Calculated properties

Within N12, Lu3AuO6 (P-1, #2) is found to have a computed E_g of 1.96 eV.
Within optB88-vdW, B2 VRu (Pm-3m, #221) is found to have a D(E) averaged from about 0.2 eV below to about 0.2 eV above E_F of 1.746 states/eV per atom and an average band velocity magnitude at E_F of 2.919 10⁵ m/s.
Within SG4, In2Al2As3Sb (R3m, #160) is found to have a volume of 26.8 A^3/atom.
ordered W0.5Mo0.5C (Amm2, #38) was studied in PBEsol, where its formation energy equals -0.24 eV per atom.